Computed values

Q: What does r²SCAN give for an isolated [110] wire in vacuum, 0.78 nm in diameter, of Al3Sc (scandium trialuminide) in Pm-3m (16 atoms per repeat, as Al12Sc4, 300 K, current along the wire, by projection on atomic spheres) (remark: magnetic here, unlike the bulk, perhaps spuriously; functionals differ widely on its moments; its moments gain little, and may vanish with more k-points)?
A: The share of the ballistic conductance (on the undercoordinated atoms) is 95.0 %.

Q: What does r²SCAN give for an isolated [010] wire in vacuum, 0.6 nm in diameter, of NiSi (nickel monosilicide) in Pnma (8 atoms per repeat, as Ni4Si4, 300 K, current along the wire, by projection on atomic spheres)?
A: The share of the ballistic conductance (on the undercoordinated atoms) is 96.0 %.

Task: estimate the r²SCAN result for a freestanding 0.62-nm-thick (110)-oriented thin film of RuSi (ruthenium monosilicide) in Pm-3m (3 atomic layers, 300 K, current along [001], by projection on atomic spheres).
Answer: share of the ballistic conductance (layer 1 from the top, Ru/Si) 40.4 % and share of the ballistic conductance (layer 2 from the top, Ru/Si) 19.1 %

Q: What does r²SCAN give for a freestanding 0.7-nm-thick (10-10)-oriented thin film of Ru (ruthenium) in P63/mmc (6 atomic layers, both faces Ru-terminated and cut 0.78 Å above the next layer, with 8.7 O atoms/nm² adsorbed in an ordered layer on the top face, 300 K, current along [1-210], by projection on atomic spheres) (remark: magnetic here, unlike the bulk, perhaps spuriously; functionals differ widely on its moments)?
A: The share of the ballistic conductance (layer 6 from the top) is 16.7 %.

Q: What does r²SCAN give for a freestanding 1.7-nm-thick (001)-oriented thin film of TiSi2 (titanium disilicide) in Fddd (with a the shortest axis and c the longest, 8 atomic layers, with 5.1 F atoms/nm² adsorbed in an ordered layer on the top face, 300 K, current along [1-10], by projection on atomic spheres)?
A: The share of the ballistic conductance (layer 6 from the top, Ti/Si) is 12.2 %, the share of the ballistic conductance (layer 7 from the top, Ti/Si) is 11.3 % and the share of the ballistic conductance (layer 8 from the top, Ti/Si) is 18.3 %.

Task: estimate the r²SCAN result for a freestanding 0.78-nm-thick (111)-oriented thin film of RuAl (ruthenium aluminide) in Pm-3m (9 atomic layers, both faces Al-terminated, with 6.5 O atoms/nm² adsorbed in an ordered layer on the top face, 300 K, current along [10-1], by projection on atomic spheres).
Answer: share of the ballistic conductance (layer 6 from the top, Ru) 13.9 %, share of the ballistic conductance (layer 7 from the top, Al) 1.1 %, share of the ballistic conductance (layer 8 from the top, Ru) 33.4 % and share of the ballistic conductance (layer 9 from the top, Al) 3.7 %

Task: estimate the r²SCAN result for a free-standing 0.66 nm thick (100) film of TaP in I41md (4 atomic layers, 300 K, current along [010], by projection on atomic spheres).
Answer: share of the ballistic conductance (layer 1 from the top, Ta/P) 33.5 % and share of the ballistic conductance (layer 2 from the top, Ta/P) 16.5 %

Q: What does r²SCAN give for a freestanding 1.12-nm-thick (10-10)-oriented thin film of MoP (molybdenum phosphide) in P-6m2 (8 atomic layers, unlike faces with the top one P-terminated, with 9.7 F atoms/nm² adsorbed in an ordered layer on the top face, 300 K, current along [0001], by projection on atomic spheres)?
A: The share of the ballistic conductance (on the adsorbed F) is 0.9 %, the share of the ballistic conductance (layer 1 from the top, P) is 1.6 %, the share of the ballistic conductance (layer 2 from the top, Mo) is 32.4 %, the share of the ballistic conductance (layer 3 from the top, P) is 2.1 %, the share of the ballistic conductance (layer 4 from the top, Mo) is 19.4 % and the share of the ballistic conductance (layer 5 from the top, P) is 1.1 %.